First-principles data

Ir(CH3C(O)CHC(CH2)O)(acac) adsorbed on Si-terminated IrSi(011) (axes b < a < c), acac: acetylacetonate / rev-vdW-DF2 / longest Ir-O bond length within the adsorbate 2.17 Å / longest C-O bond length within the adsorbate 1.42 Å